Calculations on an O atom (bonded to 1 In and 2 Ga; 3.67 Å from the defect) at an O vacancy (charge +2; the missing O was bonded to 1 Ga and 3 Zn; nearest metals Zn at 2.2 Å, Zn at 2.4 Å, Ga at 2.7 Å, Zn at 2.9 Å and In at 3.5 Å) in amorphous mixed oxide of indium, gallium and zinc in the atomic proportions 1:2:1 with r²SCAN (remark: such values missed their lab check; a learned potential made the glass) yield a ¹⁷O C_Q of 6.01 MHz and an EFG asymmetry parameter η of 0.47.

Calculations on CH₂C(C)CH₂ on Ru(101̄5) with rev-vdW-DF2 yield a net adsorbate charge (Bader partitioning of the electron density) of -0.76 e, a work function change upon adsorption at one adsorbate per 1.35 nm² of -0.21 eV and an upper end of the adsorbate's harmonic vibrational spectrum of 3060 cm⁻¹.